Computed values

compound; space group; system; functional; calculated direct gap Eg,dir [eV]
Pb4CdS5; Immm; -; r2SCAN; 1.071
IrPTe; Pca21; (010) surface, 18.2 Å film; HSE06; 1.414